Computed values

We ran RPBE on the tetragonal CuGeSbTe (001) surface (P-421m) (remark: relaxed again to a volume 9% larger than its try's) and found that its RPBE adsorption energy of H is 0.56 eV, its *CO adsorption energy ΔE from RPBE is -0.34 eV and its RPBE adsorption energy of H relative to that of CO is 0.89 eV.
When the hexagonal Mo7VPd4N6 (0001) surface (P-6m2) (slab: large) is calculated with RPBE, the RPBE adsorption energy of H is -0.14 eV, the RPBE adsorption energy of S is -0.83 eV and the hydrogen adsorption energy minus sulfur adsorption energy calculated with the RPBE functional is 0.70 eV.
When the cubic ZnRuLiSb (110) surface (F-43m) is calculated with RPBE, the RPBE adsorption energy of H is -0.31 eV.
When the monoclinic V2Se9 (010) surface (C2/c) is calculated with RPBE, the RPBE adsorption energy of H is 0.55 eV.
When trigonal Ga3IrNi (P3m1) is calculated with RPBE, the RPBE adsorption energy of H is -0.27 eV.
When the trigonal PtRhSb2 (10-10) surface (P-3m1) is calculated with RPBE, the RPBE adsorption energy of H is -0.05 eV, the RPBE adsorption energy of S is -0.01 eV and the hydrogen adsorption energy minus sulfur adsorption energy calculated with the RPBE functional is -0.04 eV.
When the tetragonal Ru2TbSi2 (001) surface (I4/mmm) is calculated with RPBE, the RPBE adsorption energy of H is -0.13 eV, the RPBE adsorption energy of S is -2.05 eV and the hydrogen adsorption energy minus sulfur adsorption energy calculated with the RPBE functional is 1.92 eV.
When the (141) surface of Ni5Pt3 (Immm) is calculated with RPBE, the RPBE adsorption energy of H is -0.37 eV, the RPBE adsorption energy of O is 0.42 eV and the hydrogen adsorption energy minus oxygen adsorption energy calculated with the RPBE functional is -0.80 eV.
When the α-tungsten diphosphide (20-1) surface is calculated with RPBE, the RPBE adsorption energy of H is -0.11 eV.
We ran RPBE on the tetragonal Ni2DyP2 (103) surface (I4/mmm) and found that its RPBE adsorption energy of H is 0.30 eV, its RPBE adsorption energy of N is -0.12 eV and its hydrogen adsorption energy minus nitrogen adsorption energy calculated with the RPBE functional is 0.42 eV.
When the monoclinic Co15Ge4Si26 (001) surface (C2/m) (slab: large) is calculated with RPBE, the RPBE adsorption energy of H is -0.14 eV, the RPBE adsorption energy of S is -0.51 eV and the hydrogen adsorption energy minus sulfur adsorption energy calculated with the RPBE functional is 0.38 eV.
When the tetragonal Zn6PdRh7Te (001) surface (P4mm) is calculated with RPBE, the RPBE adsorption energy of H is -0.15 eV.
When the orthorhombic BiRh2Sb (001) surface (Amm2) is calculated with RPBE, the RPBE adsorption energy of H is -0.16 eV.
We ran RPBE on the hexagonal Pt4NiCa (10-10) surface (P-6m2) and found that its RPBE adsorption energy of H is -0.64 eV, its *OH adsorption energy ΔE from RPBE is -0.84 eV and its RPBE adsorption energy of H relative to that of OH is 0.20 eV.
When the Heusler MnRu2Ge (110) surface is calculated with RPBE, the RPBE adsorption energy of H is -0.56 eV, the RPBE adsorption energy of S is -2.02 eV and the hydrogen adsorption energy minus sulfur adsorption energy calculated with the RPBE functional is 1.46 eV.
When the (12-1) surface of ScNiPd4Pt8 (P-1) is calculated with RPBE, the RPBE adsorption energy of H is -0.50 eV, the *OH adsorption energy ΔE from RPBE is -0.30 eV and the RPBE adsorption energy of H relative to that of OH is -0.19 eV.